Calculated properties

* NaRhSe2 in R3m: revTPSS hole mass (harmonic mean over directions) 1.650 m_e
* CuAgSO4 in I-4: DFT (PBEsol) (remark: doubtful: the gap is so narrow that the bands may be inverted) hole mass (harmonic mean over directions) 1.989 m_e
* Cs<sub>2</sub>ScAlTe<sub>4</sub> in C2: DFT (PBEsol) hole mass (harmonic mean over directions) 0.897 m_e, shear modulus (Hill average) 5.95 GPa, Young's modulus (Hill average) 15.30 GPa, highest zone-centre vibration of the computed cell 334.9 cm⁻¹, energy of mixing from CsAlTe2 and CsScTe2 in the C2/c structure -21.55 meV/atom, Poisson's ratio (Hill average) 0.286
* ScTaO4 in Cmmm: DFT-LDA hole mass (harmonic mean over directions) 2.039 m_e, shear modulus (Hill average) 98.64 GPa, Young's modulus (Hill average) 257.3 GPa, Poisson's ratio (Hill average) 0.304, longitudinal speed of sound in a polycrystal 7.112 km/s
* RbKNaSb in P6<sub>3</sub>mc: BLYP hole mass (harmonic mean over directions) 0.679 m_e, shear modulus (Hill average) 7.01 GPa, Young's modulus (Hill average) 17.40 GPa, elastic constant C11 24.32 GPa, elastic constant C12 8.53 GPa
* ZnAlPTe in R3m: DFT (PBEsol) hole mass (harmonic mean over directions) 0.251 m_e, shear modulus (Hill average) 33.60 GPa, Young's modulus (Hill average) 86.27 GPa, elastic constant C11 118.9 GPa, elastic constant C12 43.57 GPa
* HgHfF<sub>6</sub> in Fm-3m: r2SCAN meta-GGA (remark: doubtful) hole mass (harmonic mean over directions) 0.944 m_e
* Cd<sub>2</sub>Zn<sub>2</sub>SeTe<sub>3</sub> in R3m: DFT-LDA hole mass (harmonic mean over directions) 0.186 m_e
* SnSi<sub>3</sub>O<sub>8</sub> in Pmmm: r2SCAN meta-GGA hole mass (harmonic mean over directions) 1.398 m_e
* Ga<sub>2</sub>AlSb<sub>2</sub>As in Imm2: DFT (PBEsol) hole mass (harmonic mean over directions) 0.090 m_e, shear modulus (Hill average) 33.85 GPa, Young's modulus (Hill average) 85.08 GPa, Poisson's ratio (Hill average) 0.257, Vickers hardness (empirical estimate) 5.112 GPa
* Ga<sub>5</sub>Sb<sub>3</sub>Se<sub>3</sub> in Pmm2: HLE17 hole mass (harmonic mean over directions) 0.145 m_e
* MgCd<sub>7</sub>SSe<sub>7</sub> in P3m1: PBEsol+U hole mass (harmonic mean over directions) 0.243 m_e
* Ba<sub>2</sub>Zn<sub>2</sub>O<sub>2</sub>SeTe in P3m1: DFT (PBEsol) hole mass (harmonic mean over directions) 0.322 m_e, shear modulus (Hill average) 23.93 GPa, Young's modulus (Hill average) 62.19 GPa, elastic constant C11 92.82 GPa, elastic constant C12 47.79 GPa
* Cd3Be3S2Se4 in P3m1: r2SCAN meta-GGA hole mass (harmonic mean over directions) 0.495 m_e
* Cs2PbClBr5 in I4mm: DFT (PBEsol) (remark: doubtful: the gap is so narrow that the bands may be inverted) hole mass (harmonic mean over directions) 1.075 m_e
* Ca3Sc4O9 in R-3: EV93 hole mass (harmonic mean over directions) 1.227 m_e
* HgSiF<sub>6</sub> in R-3: vdW-DF2 (remark: doubtful) hole mass (harmonic mean over directions) 2.686 m_e
* CsBaBr<sub>3</sub> in I4/mcm: SCAN+rVV10 (remark: doubtful) hole mass (harmonic mean over directions) 1.859 m_e
* HfZrSnS<sub>6</sub> in Cm: rVV10 hole mass (harmonic mean over directions) 0.621 m_e, shear modulus (Hill average) 20.77 GPa, Young's modulus (Hill average) 52.42 GPa, highest zone-centre vibration of the computed cell 320.4 cm⁻¹, energy of mixing from Hf2SnS6 and Zr2SnS6 in the C2/m structure 0.179 meV/atom, Poisson's ratio (Hill average) 0.262
* BaSr<sub>2</sub>Pb<sub>3</sub>Se<sub>4</sub>S<sub>2</sub> in C2: DFT (PBEsol) hole mass (harmonic mean over directions) 0.331 m_e, shear modulus (Hill average) 27.05 GPa, Young's modulus (Hill average) 68.74 GPa, highest zone-centre vibration of the computed cell 204.2 cm⁻¹, energy of mixing from BaSr2Pb3S6 and BaSr2Pb3Se6 in the C2/m structure 6.918 meV/atom, Poisson's ratio (Hill average) 0.271
* Hf<sub>3</sub>S<sub>2</sub>Se<sub>3</sub>Te in Cm: r²SCAN+D3(BJ) hole mass (harmonic mean over directions) 0.506 m_e
* GaSBr in Pmn21: optB88-vdW (remark: doubtful) hole mass (harmonic mean over directions) 1.232 m_e
* In<sub>2</sub>S<sub>2</sub>Se in I4<sub>1</sub>md: DFT-LDA (remark: doubtful) hole mass (harmonic mean over directions) 0.743 m_e
* SbCrF6 in R-3: DFT (PBEsol) (remark: doubtful) hole mass (harmonic mean over directions) 4.102 m_e